Simulation summary

| compound | space group | system | theory | result |
|---|---|---|---|---|
| BaSr2BiF4 | P4/mmm | - | r2SCAN | calculated band gap 0.0 eV |
| Mg3CdPo4 | I-42m | - | r²SCAN, intrinsic part, bands filled at 300 K | spin Hall conductivity in r2SCAN -12 ħ/e S/cm; spin Hall conductivity in r2SCAN with the spin along its own flow 0 ħ/e S/cm |
| KDyS2 | R-3m | - | r²SCAN with the gap of HSE06, with independent particles | film's extinction coefficient k at 193 nm 0.76; film's refractive index n at 193 nm 2.42 |
| WMoSe2S2 | P-6m2 | carriers: electrons, per-atom: 0.05 | r2SCAN | superconducting temperature with 0.05 electrons per atom in r2SCAN 7.4 K; superconducting temperature by anisotropic theory with 0.05 electrons per atom in r2SCAN 7.2 K; electron-phonon coupling λ with 0.05 electrons per atom in r2SCAN 0.76; logarithmic mean energy of the phonons that couple with 0.05 electrons per atom in r2SCAN 15.7 meV |
| MnFeNi2B3 | Pnma | (301) surface | r2SCAN | surface energy 2.6 J/m2 |
| Zn6NiO8 | Fm-3m | - | r²SCAN+U | calculated least direct gap 1.16 eV |
| ZnPt2O3 | I-4m2 | - | r²SCAN, Reuss's bound at 300 K | Reuss bulk modulus at 300 K by r2SCAN 183.9 GPa |
| La2MgNS2 | P-3m1 | - | r²SCAN+rVV10 | magnetic moment 0.0 μB/atom |
| Lu2MoO6 | P2/c | temperature: 300 | HSE06 | lattice thermal conductivity in its best direction at 300 K by the Boltzmann equation in HSE06 4.42 W/(m K); mean lattice thermal conductivity with one isotope of each element at 300 K by the Boltzmann equation in HSE06 3.73 W/(m K); share of the heat-carrying phonons' scattering that is by four-phonon collisions at 300 K by the Boltzmann equation in HSE06 4.6 %; free path beyond which half of the heat is carried at 300 K by the Boltzmann equation in HSE06 35.0 nm; lattice thermal conductivity along a at 300 K by the Boltzmann equation in HSE06 3.31 W/(m K); lattice thermal conductivity along b at 300 K by the Boltzmann equation in HSE06 4.42 W/(m K) |
| BaCu2O4 | Fmmm | - | r²SCAN+U | density 4.86 g/cm³; energy above competing phases 25 meV/atom |
| InNbO2F | P4/mmm | - | r2SCAN | bulk modulus 145 GPa |
| MgSc(CN2)N | R3m | - | r2SCAN | static dielectric constant 15 |